First-principles data

- VCr3B2 in Fmm2, +1.6% uniaxial strain along [001], other dimensions held: r²SCAN lowest Γ-point phonon frequency excluding acoustic modes (imaginary reported as negative) -145.6 cm^-1
- MgScAlS4 in Imma: r²SCAN calculated energy gap 1.48 eV
- CaPbTe2 in R-3m: rSCAN hole conductivity effective mass (directional harmonic mean) 0.280 m0
- Cu2NiSiS3Te in Cm: GGA-PBEsol lowest Γ-point phonon frequency excluding acoustic modes (imaginary reported as negative) 52.77 cm^-1
- BaCa2Mg in P4/mmm: MACE-MPA-0 (machine-learned potential) lowest Γ-point phonon frequency excluding acoustic modes (imaginary reported as negative) 61.19 cm^-1
- Na2TiTeO6 in Fm-3m: LDA (remark: doubtful) hole conductivity effective mass (directional harmonic mean) 1.343 m0
- CaLa2SiN in P4/mmm: HSE lowest Γ-point phonon frequency excluding acoustic modes (imaginary reported as negative) 78.92 cm^-1
- PbGe4C in I-4m2, P = 3 GPa: GGA-PBEsol (remark: without LO-TO splitting) highest-frequency Γ mode without LO–TO splitting 462 cm^-1
- BeInAlSe4 in I-4: DD-r2SCANH calculated energy gap 2.98 eV
- Mo3Al5 in Cmmm: GGA-PBEsol (remark: without LO-TO splitting) highest-frequency Γ mode without LO–TO splitting 398 cm^-1
- Mg4ZnAl in I422: GGA-PBEsol (remark: without LO-TO splitting) highest-frequency Γ mode without LO–TO splitting 322 cm^-1
- Al3NAs2 in I-4m2, under biaxial strain of +1.5% in the (001) plane: r²SCAN strain perpendicular to the (001) plane -1.775 %
- BaSrScSbO6 in Cm: GGA-PBEsol E_f -2.77 eV per atom
- RhO2F6 in P-1, P = 8 GPa: HSE06+D3(BJ) magnetic moment per atom 0.11 Bohr magnetons per atom
- In2BiSe in R-3m: r²SCAN (remark: without LO-TO splitting) highest-frequency Γ mode without LO–TO splitting 115 cm^-1
- TaNbCo6Al4 in I4/mmm: PET-OMat-S (machine-learned potential) Voigt–Reuss–Hill shear modulus 95.73 GPa, Hill Young's modulus EH 245.2 GPa, largest normal-mode wavenumber at the simulation cell's Brillouin-zone center 387.0 cm^-1, ΔH_mix relative to NbCo3Al2 (P4/mmm) and TaCo3Al2 (P4/mmm) -0.021 meV per atom, Poisson's ratio from the Hill-averaged bulk and shear moduli 0.281, polycrystalline P-wave velocity 6.197 km/s
- KLiTa2O6 in Fm-3m: GGA-PBEsol volume per atom 12.4 Å³ per atom
- SrSe in P63/mmc: vdW-DF3-opt1 calculated energy gap 2.32 eV [experiment: SrSe (NaCl type, Fm-3m): optical gap = 3.73 eV (300 K, absorption edge)]
- Ti6CoCuRh4 in I4/mmm: PET-OMat-S (machine-learned potential) (remark: doubtful: the cell and its end members may not have kept one structure) ΔH_mix relative to Ti3CoRh2 (P4/mmm) and Ti3CuRh2 (P4/mmm) 11.86 meV per atom
- CaSc2ZrO6 in R3: rigid-ion Morse (force field) volume per atom 12.6 Å³ per atom
- In4AsPSb2 in I-4, under uniaxial strain of +1% in the [001] direction: r2SCAN+D3(BJ)-ATM energy relative to the unstrained structure 0.447 meV per atom, tension-positive uniaxial stress 0.477 GPa
- β-V2O5 in P2_1/m, under uniaxial strain of -1.2% in the [100] direction: rVV10 calculated energy gap 1.45 eV [experiment: unstrained V2O5 (Pmmn): band gap = 2.1 eV]
- antiperovskite Y3SnC, at the lattice parameters of Y3PbC: r²SCAN electronic DOS in a window of about ±0.2 eV centered on the Fermi energy 0.422 states/eV per atom
- NaSr2AcTe2Se2 in P2/m: PET-OMat-S (machine-learned potential) volume per atom 34.2 Å³ per atom
- Sn3S2Se4 in P3m1, under uniaxial strain of +1% in the [0001] direction: DD-RSH-CAM calculated direct band gap 1.892 eV
- CsKZrF6 in P312: rev-vdW-DF2 volume per atom 23.4 Å³ per atom
- FePd2Cu in P4/mmm, +1.5% uniaxial strain along [001]: r2SCAN+rVV10 volume per atom 13.4 Å³ per atom
- TaVNi6 in Cmmm, under uniaxial strain of +3% in the [100] direction: LDA (VWN) electronic DOS in a window of about ±0.2 eV centered on the Fermi energy 0.568 states/eV per atom
- CuGaAl in P4/nmm: MACE-MPA-0 (machine-learned potential) volume per atom 16.4 Å³ per atom
- Ba2CrO4 in I4/mmm: AM05 electronic DOS in a window of about ±0.2 eV centered on the Fermi energy 0.448 states/eV per atom, spin polarization P close to the Fermi level 96.03 %, maximum site-projected spin moment 1.831 μB
- SrGa4O7 in C2/c: GGA-PBEsol calculated direct band gap 2.575 eV
- BaMg3O4 in Pm-3m: LDA volume per atom 13.3 Å³ per atom